Within HSE06, a C atom (bonded to 1 C at 1.46 Å and 3 Si at 1.89 to 1.91 Å; bonded to the added C; 0.3 Å into the 4H-SiC from the interface) at interstitial C (charge -1; spin moment 1 μB; 1.1 Å into the amorphous SiO2 from the interface) in a stack of SiO2 on 4H-SiC(1-100) (remark: one small model of the interface; includes a wider rearrangement of the stack; atoms move off their sites) is found to have an intrinsic-atomic-orbital (IAO) charge of C (ground state) of -0.85 e.